Q: What does HSE06 give for Y₂Al₃Si₂ [C2/m, #12] (-3.6% biaxial strain in the (100) plane, other dimensions held)?
A: The density of states N(E) averaged over approximately EF ± 0.2 eV is 0.249 states/eV per atom.

Q: What does r2SCAN+D3(BJ) give for TaW₃Se₈ [P-6m2, #187] (+2% uniaxial strain along [11-20])?
A: The density of states N(E) averaged over approximately EF ± 0.4 eV is 0.197 states/eV per atom, the total energy per atom referenced to zero strain is 4.336 meV/atom and the σ (uniaxial, tension positive) is 3.330 GPa.